When LaNi9Si2 (I41/amd) is calculated with PBE, the energy of formation is -0.47 eV/atom.
We ran BEEF-vdW on AcMnTeO6 (P-31c) and found that its energy of formation is -2.04 eV/atom.
We ran PBEsol on TiZrW2C4 (P2/m) and found that its energy of formation is -0.49 eV/atom.
We ran N12 on LuNi7O12 (Im-3) (remark: doubtful) and found that its energy of formation is -1.03 eV/atom.
We ran r2SCAN on chalcopyrite LiInSe2 (I-42d) and found that its energy of formation is -1.06 eV/atom.
When Pd4NiAuIn6 (I4/mmm) is calculated with PBEsol, the energy of formation is -0.37 eV/atom.
When Ca2Al2Te5 (P-3m1) is calculated with rSCAN (remark: doubtful: it includes the strain energy of another functional's geometry), the energy of formation is -1.09 eV/atom.
When HgZn4S5 (I-4) is calculated with rSCAN (remark: doubtful: it includes the strain energy of another functional's geometry), the energy of formation is -0.85 eV/atom.
We ran HSE06 on Ba3AlO4F (I4/mcm) and found that its energy of formation is -3.12 eV/atom.
We ran PBEsol on Ca4PbO5 (I4) and found that its energy of formation is -2.60 eV/atom.
We ran r2SCAN on BaAgCl6 (R-3m) and found that its energy of formation is -1.19 eV/atom.
When Sc6AlGaN8 (C2) is calculated with r2SCAN, the energy of formation is -1.80 eV/atom.